DFT results

SOGGA11 gives BaTi4O6 (P4/mmm) a density of states within about 0.4 eV of the Fermi level of 0.451 states/eV per atom.
Measurements on ErMn2Si2 (I4/mmm) find an ordered moment of 8.9 μB (for Er). HSE06 predicts that ErMn<sub>2</sub>Si<sub>2</sub> (I4/mmm) (remark: doubtful: the cells may be in different spin or electronic states, so their differences needn't come from the stated change) has a density of states within about 0.4 eV of the Fermi level of 0.776 states/eV per atom, a spin polarisation near the Fermi level of -44.65 % and a largest spin moment on one atom of 3.326 μB.